Simulation summary

At the r²SCAN level, H in an interstitial position (H_i) in periclase (MgO) (total spin moment of 0 μB in the +1 charge state and 1 μB in the 0 charge state) (remark: one charge is never the lowest (negative U); this method missed its lab check) shows a (+/0) charge transition level above the VBM of 4.54 eV and a (+/0) charge transition level below the CBM of 1.15 eV.

According to r2SCAN with HSE06 band edges, Pd on Si's site in zinc-blende GeSi (F-43m) (remark: less sure for a partly filled d or f shell) has a (+/0) charge transition level above the VBM of 0.27 eV and a (+/0) charge transition level below the CBM of 0.82 eV.

According to r²SCAN, the F-La pair (F_O–La_Hf) in monoclinic HfO2 (P21/c) (minimum-energy configuration at every charge state) (remark: its two charges lie on unlike sites or axes; one charge would lose its carrier to a band; not checked against measurements) has a (+/0) charge transition level above the VBM of -0.03 eV, a ∂(ε(+1/0) − E_VBM)/∂P of 9 meV/GPa and a pressure coefficient of the (+1/0) transition level relative to the conduction band, as depth below the CBM of -3 meV/GPa.

According to r²SCAN, the O-Ti pair (O_N–Ti_Al) in wurtzite AlN (P63mc) (minimum-energy configuration at every charge state) (remark: not checked against measurements) has a (+/0) charge transition level above the VBM of 3.51 eV, a ∂(ε(+1/0) − E_VBM)/∂P of 10 meV/GPa and a pressure coefficient of the (+1/0) transition level relative to the conduction band, as depth below the CBM of 32 meV/GPa.

At the HSE level, La on Mo's site in free-standing monolayer 2H-MoTe2 (remark: such values missed their lab check) shows a (+/0) charge transition level above the VBM of -0.15 eV, a (+/0) charge transition level below the CBM of 1.72 eV, an absolute (+1/0) transition level (vacuum level = 0) of -5.37 eV, a (0/−) charge transition level above the VBM of 0.73 eV, a (0/−) charge transition level below the CBM of 0.84 eV and an absolute (0/-1) transition level (vacuum level = 0) of -4.49 eV.

According to HSE, the N-Sn pair (N_As–Sn_Ga) in zincblende AsGa (F-43m) (minimum-energy configuration at every charge state) (remark: the pair may not be bound) has a (+/0) charge transition level above the VBM of 1.00 eV, a ∂(ε(+1/0) − E_VBM)/∂P of 21 meV/GPa and a pressure coefficient of the (+1/0) transition level relative to the conduction band, as depth below the CBM of 97 meV/GPa.

According to DD-r2SCAN, C substituting for O (C_O) in rutile O2Sn (P42/mnm) (total spin moment of 0 μB in the +6 charge state and 1 μB in the +5 charge state) (remark: it has rearranged away from the named sites; the same atoms are lower as another defect; one charge is never the lowest (negative U); an unsure charge correction) has a (6+/5+) charge transition level above the VBM of 1.93 eV and a (6+/5+) charge transition level below the CBM of 2.06 eV.

According to r2SCAN with HSE06 band edges, Ni in an interstitial position (Ni_i) in CN4Si2 (Aea2) (remark: a lower state may be missing; less sure for a partly filled d or f shell; the host's gap may be too narrow) has a (+/0) charge transition level above the VBM of 2.82 eV and a (+/0) charge transition level below the CBM of 2.95 eV.

At the r²SCAN level, a Ga vacancy defect (Vac_Ga) in zincblende GaP (total spin moment of 1 μB in the -2 charge state and 0 μB in the -3 charge state) (remark: this method missed its lab check) shows a (2−/3−) charge transition level above the VBM of 0.91 eV and a (2−/3−) charge transition level below the CBM of 0.93 eV.

At the r²SCAN level, Pd substituting for In (Pd_In) in zincblende InP (F-43m) (minimum-energy configuration at every charge state) (remark: the same atoms are lower as another defect; the spin is unsure) shows a (+/0) charge transition level above the VBM of 0.06 eV, a ∂(ε(+1/0) − E_VBM)/∂P of 0 meV/GPa and a pressure coefficient of the (+1/0) transition level relative to the conduction band, as depth below the CBM of 86 meV/GPa.

According to HISS, the Si-H pair (Si_N–H_i) in β-N4Si3 (P63/m) (at the N site with 3 Si neighbors (average distance 1.74 Å), spin moment 0 μB in the +2 charge state and 1 μB in the +1 charge state, with the +2 charge state in a metastable structure) (remark: one charge is never the lowest (negative U); the pair isn't bound at some charges; this method missed its lab check) has a (2+/+) charge transition level above the VBM of 1.92 eV and a (2+/+) charge transition level below the CBM of 4.71 eV.

At the HISS level, the Bi-P pair (Bi_Ge–P_Ge) in Ge-I (total spin moment of 0 μB in the +2 charge state and 1 μB in the +1 charge state) (remark: one charge is never the lowest (negative U); the pair isn't bound at some charges; this method missed its lab check) shows a (2+/+) charge transition level above the VBM of 0.49 eV and a (2+/+) charge transition level below the CBM of 0.57 eV.

At the r2SCAN with HSE06 band edges level, As on O's site in rhombohedral YOF (R-3m) (remark: a charge may not be stable; the host's gap may be too narrow; this method missed its lab check) shows a (+/0) charge transition level above the VBM of 3.17 eV, a (+/0) charge transition level below the CBM of 3.47 eV, a (0/−) charge transition level above the VBM of 3.38 eV and a (0/−) charge transition level below the CBM of 3.26 eV.

According to r²SCAN, the C-Cu pair (C_O–Cu_i) in quartz (O2Si) (P3221) (minimum-energy configuration at every charge state) (remark: the spin is unsure; not checked against measurements) has a (+/0) charge transition level above the VBM of 2.30 eV, a ∂(ε(+1/0) − E_VBM)/∂P of 50 meV/GPa and a pressure coefficient of the (+1/0) transition level relative to the conduction band, as depth below the CBM of 43 meV/GPa.

At the r²SCAN level, Mn on B's site in BN (F-43m) (net spin 4 μB at charge 0 and 5 μB at charge -1) (remark: this method missed its lab check) shows a (0/−) charge transition level above the VBM of 2.58 eV and a (0/−) charge transition level below the CBM of 2.42 eV.

At the HISS level, a substitutional vanadium dopant in C (Fd-3m) (total spin moment of 0 μB in the +1 charge state and 1 μB in the 0 charge state) (remark: this method missed its lab check) shows a (+/0) charge transition level above the VBM of 1.43 eV and a (+/0) charge transition level below the CBM of 4.59 eV.

At the HSE06 + a hydrogenic model with r2SCAN's band mass level, Ag in an interstitial position (Ag_i) in rhombohedral Sb2Te3 (R-3m) (remark: an unsure finite-size correction; a lower state may be missing; spin-orbit coupling matters here, and is left out; less sure for a partly filled d or f shell; this method missed its lab check) shows a (+/0) charge transition level above the VBM of 0.47 eV and a (+/0) charge transition level below the CBM of 0.00 eV.

According to DD-RSH-CAM + a hydrogenic model with r2SCAN's band mass, Zr substituting for Pb (Zr_Pb) in rocksalt PbS (remark: spin-orbit coupling matters here, and is left out; less sure for a partly filled d or f shell; this method missed its lab check) has a (2+/+) charge transition level above the VBM of 0.59 eV, a (2+/+) charge transition level below the CBM of 0.00 eV, a (+/0) charge transition level above the VBM of 0.59 eV and a (+/0) charge transition level below the CBM of 0.00 eV.

According to DD-PBE0 on r2SCAN geometries, tin interstitial in amorphous Si2N2O (lowest-energy site per supercell, averaged over supercells) (remark: not checked against measurements; a learned potential made the glass; the guest binds to a flaw of the glass in some cells) has a (2+/0) charge transition level above the VBM of 2.45 eV.

According to HSE, the O-Ti pair (O_C–Ti_Si) in 4H-CSi (minimum-energy configuration at every charge state) (remark: the spin is unsure; not checked against measurements) has a (+/0) charge transition level above the VBM of 2.26 eV, a ∂(ε(+1/0) − E_VBM)/∂P of 12 meV/GPa and a pressure coefficient of the (+1/0) transition level relative to the conduction band, as depth below the CBM of -10 meV/GPa.

At the r2SCAN with HSE06 band edges level, interstitial Pt in ferroelectric LiNbO3 (R3c) (remark: a lower state may be missing; spin-orbit coupling matters here, and is left out; less sure for a partly filled d or f shell; an unsure finite-size correction; the host's gap is unsure; the guest may have taken a host atom's site) shows a (5+/4+) charge transition level above the VBM of 1.00 eV, a (5+/4+) charge transition level below the CBM of 4.03 eV, a (4+/2+) charge transition level above the VBM of 3.25 eV and a (4+/2+) charge transition level below the CBM of 1.78 eV.

According to DD-r2SCAN, the Ga-Mo pair (Ga_In–Mo_In) in cubic In2O3 (minimum-energy configuration at every charge state) (remark: its two charges lie on unlike sites or axes; not checked against measurements) has a (2+/+) charge transition level above the VBM of 2.74 eV, a ∂(ε(+2/+1) − E_VBM)/∂P of -9 meV/GPa and a pressure coefficient of the (+2/+1) transition level relative to the conduction band, as depth below the CBM of 45 meV/GPa.

At the PBEsol on r2SCAN geometries level, nickel interstitial in amorphous MgAl2O4 (lowest-energy site per supercell, averaged over supercells) (remark: not checked against measurements; a learned potential made the glass; charge or spin leaves the guest in some cells; inside a band) shows a (3+/2+) charge transition level above the VBM of -0.57 eV.

At the DD-RSH-CAM level, Mo substituting for Ge (Mo_Ge) in Ge4S3Se (P-1) (ordered alloy, Wyckoff position 2i, coordinated by 3 S at an average distance of 2.44 Å) (remark: a charge may not be stable; less sure for a partly filled d or f shell) shows a (0/−) charge transition level above the VBM of 1.21 eV, a (0/−) charge transition level below the CBM of 0.36 eV, a (−/2−) charge transition level above the VBM of 1.41 eV and a (−/2−) charge transition level below the CBM of 0.17 eV.

At the DD-PBE0 on r2SCAN geometries level, cobalt interstitial in amorphous ZrSiO4 (lowest-energy site per supercell, averaged over supercells) (remark: not checked against measurements; a learned potential made the glass; an electronic state is unsure; this method may prefer other sites; charge or spin leaves the guest in some cells) shows a (0/−) charge transition level above the VBM of 5.81 eV.

According to HSE, Tc substituting for Zr (Tc_Zr) in monoclinic O2Zr (P21/c) (total spin moment of 1 μB in the +2 charge state and 2 μB in the +1 charge state) has a (2+/+) charge transition level above the VBM of 1.21 eV and a (2+/+) charge transition level below the CBM of 4.08 eV.

According to DD-r2SCAN, a vacancy of Te in ZnTe (F-43m) (net spin 0 μB at charge +2 and 1 μB at charge +1) (remark: one charge is never the lowest (negative U)) has a (2+/+) charge transition level above the VBM of 1.62 eV and a (2+/+) charge transition level below the CBM of 0.87 eV.

At the r2SCAN+rVV10 with HSE06 band edges level, Sb substituting for Cd (Sb_Cd) in CdMg3Te4 (P-43m) (alloy with ordered site occupancies) (remark: spin-orbit coupling matters here, and is left out; a charge may not be stable; the host's gap may be too narrow) shows a (2+/+) charge transition level above the VBM of 0.22 eV and a (2+/+) charge transition level below the CBM of 2.53 eV.

At the PBEsol on r2SCAN geometries level, an extra Ga atom in silicon-rich hydrogenated amorphous silicon nitride (SiN:H) with 13% H (mean over cells' lowest sites) (remark: not checked against measurements; the glass is a bond-switching model; charge or spin leaves the guest in some cells; a charge between them is left out, as it didn't stay on the guest; inside a band) shows a (3+/+) charge transition level above the VBM of -0.59 eV.

According to DD-RSH-CAM, Si in an interstitial position (Si_i) in Al4AsSb3 (P-43m) (alloy with ordered site occupancies) (remark: a lower state may be missing; spin-orbit coupling matters here, and is left out; this method missed its lab check) has a (2+/0) charge transition level above the VBM of 1.06 eV and a (2+/0) charge transition level below the CBM of 0.41 eV.

According to DD-RSH-CAM, Zr on Zn's site in MgZn7Se8 (F-43m) (an ordered alloy, on the 4b site with 4 Se neighbours at a mean 2.47 Å) (remark: less sure for a partly filled d or f shell) has a (2+/+) charge transition level above the VBM of 1.63 eV, a (2+/+) charge transition level below the CBM of 1.58 eV, a (+/0) charge transition level above the VBM of 2.60 eV and a (+/0) charge transition level below the CBM of 0.60 eV.

According to HSE, Mo on Ga's site in β-Ga2O3 (C2/m) (on the Ga site with 6 O neighbours at a mean 2.00 Å, net spin 0 μB at charge +3 and 1 μB at charge +2, in a metastable form at charge +3) has a (3+/2+) charge transition level above the VBM of 1.14 eV and a (3+/2+) charge transition level below the CBM of 3.07 eV.